When the (10-10) surface of Mg2MnNi3 [P63/mmc] (4.2 Å film) is calculated with PBEsol, the net magnetic moment μ is 0.72 μB per atom. When a monoclinic MnKF3(100) slab [No. 11] (t_film = 8.8 Å) is calculated with HSEsol (remark: not the ground state), the net magnetic moment μ is 1.00 μB per atom.